Calculated properties

1. GaB2As2Sb (P3m1): PET-OMAD-S (machine-learned potential) C44 51.54 GPa, Hill-averaged Poisson ratio 0.242, empirically estimated Vickers hardness 8.520 GPa, polycrystalline longitudinal sound velocity 5.445 km s⁻¹, transverse wave speed cT in a polycrystalline solid 3.175 km s⁻¹, Debye temperature ΘD from the average sound velocity 400.5 K